Calculations on Y2Pd4InAl (P-3m1) with r2SCAN meta-GGA yield a shortest Pd–Al distance of 2.66 angstrom, a shortest Pd–In distance of 2.70 angstrom and a shortest Y–Pd distance of 2.93 angstrom.
Calculations on Ca2Cu7In12 (P-3, trigonal) with r2SCAN meta-GGA yield an EFG Vzz (Ca) of -1.25 ×10²¹ V/m², an EFG asymmetry parameter η at the Ca site of 0.00, a magnitude of the Ca quadrupole coupling constant of 1.23 MHz and a frequency of the uppermost Ca NQR line of 0.264 MHz.
Calculations on Y2Zn3Sn3 (Pmmm) with r2SCAN meta-GGA yield a G of 31.8 GPa, an E of 82.3 GPa, a Poisson ratio of 0.30, a ρ of 6.95 g cm⁻³, a bulk modulus −V(∂P/∂V) of 66.7 GPa and an elastic anisotropy index Aᵁ of 0.17.
With r²SCAN shifted to the HSE06 gap, we obtain for BiCuNpO6 (P-31c, trigonal) a n(E ⊥ c) at 589 nm of 3.19 and a c-axis refractive index at 589 nm of 4.45.
Calculations on Li2YbTaF8 (I-4, tetragonal) with r2SCAN meta-GGA yield a size of the spin moment per ytterbium atom with spin-orbit interaction included of 0.14 μB, a size of the spin moment per tantalum atom with spin-orbit interaction included of 0.59 μB and a spin contribution to the total magnetic moment with SOC of 1.08 μB per formula unit.
Calculations on MnPd2O6 (P-31m, trigonal) with r²SCAN+rVV10 yield a B/G ratio of 1.58, a compressional wave velocity of 4.93 km/s, a shear-wave speed cs of 2.89 km/s, an average elastic wave velocity vm of 3.21 km/s, a Debye temperature TD of 430 K and a glass limit of κ_lat of 1.2 W m⁻¹ K⁻¹.
With r2SCAN meta-GGA, we obtain for La2Ir4ZnP3 (P-4m2) an average La Bader charge of 1.61 e, an average Ir Bader charge of -0.70 e, an average Zn Bader charge of 0.40 e and an average P Bader charge of -0.28 e.
Calculations on BaAu4Al8Si (P4mm, tetragonal) with r2SCAN meta-GGA yield a barium 5d density of states at the Fermi energy per eV per barium atom of 0.42, a gold 5d density of states at the Fermi energy per eV per gold atom of 0.051, an aluminum 3p density of states at the Fermi energy per eV per aluminum atom of 0.24 and a silicon 3p density of states at the Fermi energy per eV per silicon atom of 0.25.